Calculated properties

LaScNi2Sn2 (P-3m1), at 1 GPa by HISS => volume 20.5 A^3/atom
As1 Ba1 F1 (Cmcm) by r2SCAN+SOC => volume 24.0 A^3/atom